Task: estimate the hybrid DFT (HSE06) result for the (001) surface of SrBiBS4 (C2/m) (14.6 Å film).
Answer: ionisation energy 6.37 eV

Task: estimate the DFT (LDA) result for Cu₂SiSSe₂ (Cmc2₁, No. 36).
Answer: orientationally averaged effective hole mass (harmonic average) 0.666 m0

Task: estimate the DFT-PBEsol result for Ta substituting for Nb in Cs₂NaNbOF₅ (I4mm, No. 107) (1 out of 4) (remark: doubtful: two programs disagree under PBEsol).
Answer: ΔE_sub 0.08 eV

Q: What does DFT (r2SCAN) give for K2O6IBr (R3m)?
A: The orientationally averaged effective hole mass (harmonic average) is 1.021 m0 and the frequency of the highest optical mode at Γ in the computed cell is 806.3 cm^-1.